When C on O's site next to a vacancy of O in monoclinic HfO2 (P21/c) (on the O site with 3 Hf neighbours at a mean 2.08 Å and the O site with 3 Hf neighbours at a mean 2.08 Å, net spin 1 μB at charge +3 and 0 μB at charge +2, in a metastable form at charge +2) is calculated with r²SCAN + one-dimensional multiphonon theory with HSE06 coupling (remark: it has rearranged away from the named sites; one charge is never the lowest (negative U); other routes probably dominate; depends on where the coupling is taken; such values missed their lab check badly, and real capture can be far faster), the direct multiphonon electron capture cross-section at 300 K, charge state +3 is 2.6e-19 cm². When an O atom (bonded to 1 In and 2 Ga; 3.83 Å from the defect) at an O vacancy (charge 0; the missing O was bonded to 2 Ga and 1 Zn; nearest metals Zn at 1.6 Å, Ga at 1.7 Å, Ga at 2.3 Å, Ga at 2.8 Å and Zn at 3.7 Å) in In-Ga-Zn oxide (amorphous, 1:2:1 metal atomic ratio) is calculated with HSE06 on r²SCAN geometries (remark: such values missed their lab check; a learned potential made the glass), the ¹⁷O quadrupolar coupling constant C_Q is 5.63 MHz.